## Al3Mo2Cu (#123)
PBEsol+SOC results
density of states within about 0.2 eV of the Fermi level: 0.535 states/eV per atom

## TiFe2Zn (P4/mmm), on the lattice of TiFe2Cd
DFT (r2SCAN) results
remark: doubtful
density of states within about 0.2 eV of the Fermi level: 0.695 states/eV per atom
mean Fermi velocity: 2.911 10⁵ m/s
spin polarisation near the Fermi level: -40.86 %
largest spin moment on one atom: 2.916 μB

## BaAlBr6 (#225), under 3 GPa
DFT (r2SCAN) results
density of states within about 0.2 eV of the Fermi level: 1.115 states/eV per atom

## Ag7Au (C2/m)
r2SCAN+rVV10 results
density of states within about 0.2 eV of the Fermi level: 0.232 states/eV per atom